DFT results

Calculations on amorphous Ge₀.₆₄Si₀.₂₁Ti₀.₀₉Bi₀.₀₆O₁.₉₇ with r2SCAN+rVV10 (remark: a learned potential made the glass) yield a mass density (ρ) of 3.593 g cm⁻³, a Young's modulus E of 44.5 GPa, a mean coordination of the cations of 4.07, a mean bond distance of 1.753 angstrom and an energy of formation of -2.10 eV atom⁻¹.
With r2SCAN+rVV10, we obtain for amorphous Ti₀.₇₄Si₀.₂₆O₂ (remark: a learned potential made the glass) a mass density (ρ) of 3.332 g cm⁻³, a Young's modulus E of 93.0 GPa, a mean coordination of the cations of 4.95, a mean bond distance of 1.848 angstrom and an energy of formation of -3.18 eV atom⁻¹.